{"formula": "Mg₃O₄V", "sg": "Pm3̄m", "case": "ion: Mg, by: vacancy, directions: 1", "xc": "a search for hops corrected in HSE06 (with a learned potential, which alone relaxed some or all structures)", "Mg vacancy migration barrier along the lowest-energy path (HSE06) [eV]": 1.78}